Calculations on monoclinic Hf0.5Zr0.5O2, space group P21/c, doped with lead (3.12% of cation sites) and containing 1.56% compensating oxygen vacancies (stress-free, one quasi-random Zr16Hf15PbO63 cell) with r2SCAN+rVV10 yield an average AIM (Bader) charge of Pb of 1.37 e, an average AIM (Bader) charge of Hf of 2.72 e, an average AIM (Bader) charge of Zr of 2.68 e and an average AIM (Bader) charge of O of -1.35 e.